{"formula": "Ba4PbZr5O15", "sg": "Cmmm", "xc": "BLYP", "remark": "doubtful: it includes the strain energy of another functional's geometry", "energy of formation [eV per atom]": -3.36}
{"formula": "tetragonal AuIn4", "sg": "I4/mmm", "xc": "r2SCAN", "energy of formation [eV per atom]": -0.06}
{"formula": "monoclinic Hf6C5", "sg": "C2/m", "xc": "r2SCAN", "energy of formation [eV per atom]": -1.13}
{"formula": "Ta3NbC2N2", "sg": "P3m1", "xc": "PBE", "energy of formation [eV per atom]": -0.37}